Within r²SCAN, the YIn3/CdS(000-1) interface is found to have an areal energy density of the interface of -0.50 J m-2.

Within r²SCAN+rVV10, Nb3B4(001) on top of YP(100) is found to have a work of separation of 2.41 J m-2, a minimum interfacial distance of 2.54 Å and a work function difference (film minus the substrate) of 0.18 eV.